DFT results

the reaction Ru(EtCp)(dmpd)* → Ru(CH3C(CH)CHC(CH2)CH3)(EtCp)* + H* on Ru(0001) precovered with 5.0 O per nm² (1.59 nm² cell, dmpd: 2,4-dimethylpentadienyl) was studied in harmonic transition-state theory on optB88-vdW//rev-vdW-DF2 (remark: the same calculation in rev-vdW-DF2 missed its lab check on clean surfaces' barriers; any barrier to entering the layer is left out; may be too fast, as any rise to the separated fragments isn't counted), where its log10(sr) at 300 °C, with sr the reactive sticking coefficient without blocking by the layer equals 0.0.
Within harmonic transition-state theory on rev-vdW-DF2, the reaction HCOOH* → HCOO* + H* on Mo(110) precovered with 2.7 CH2CHCH2 per nm² (1.12 nm² cell) (remark: this method missed its lab check on clean surfaces' barriers; the barrier may be too high, as the path starts above the reactants' lowest state; any barrier to entering the layer is left out) is found to have a log10(sr) at 300 °C, with sr the reactive sticking coefficient without blocking by the layer of 0.0.
*BH₃ → *BH₂ + *H on Ir(111) predosed with fluorine to 7.8 atoms nm⁻² (simulation cell of 1.03 nm² in the surface plane) was studied in harmonic transition-state theory on RPBE//rev-vdW-DF2 (remark: any barrier to entering the layer is left out; no saddle was found on the path), where its log10(sr) at 300 °C, with sr the reactive sticking coefficient without blocking by the layer equals 0.0.
Within harmonic transition-state theory on RPBE//rev-vdW-DF2, the reaction RhCp(CO)2* → RhCp(CO)* + CO* on Rh(111) precovered with 1.3 (Cp) per nm² (simulation cell of 1.57 nm² in the surface plane) (remark: may be too fast, as any rise to the separated fragments isn't counted) is found to have a log10(sr) at 300 °C, with sr the reactive sticking coefficient without blocking by the layer of 0.0.
Within harmonic transition-state theory on rev-vdW-DF2, F loss from MoF₅* to give MoF₄* and F* on the Si-terminated (112) facet of tetragonal-phase MoSi₂ already carrying 7.3 H adatoms per nm² (simulation cell of 1.24 nm² in the surface plane) (remark: this method missed its lab check on clean surfaces' barriers; the layer rearranges into a higher form than its reference, and a lower one may exist; no saddle, as the path falls straight to the products; may be too fast, as any rise to the separated fragments isn't counted; further bonds break past the saddle) is found to have a log10(sr) at 300 °C, with sr the reactive sticking coefficient without blocking by the layer of 0.0.
the reaction Al(acac)Cl2* → AlCl2* + acac* on Al-terminated θ-CuAl2(001) (acac: acetylacetonate) was studied in harmonic transition-state theory on optB88-vdW//rev-vdW-DF2 (remark: the same calculation in rev-vdW-DF2 missed its lab check on barriers; DFT didn't follow the whole path), where its log10 of the reactive sticking probability at 300 °C equals 0.0.